We ran r²SCAN, with independent particles on C3Ga2Ti5 (R-3m, rhombohedral) and found that its film extinction coefficient at 365 nm is 2.40 and its film n at 365 nm is 2.73.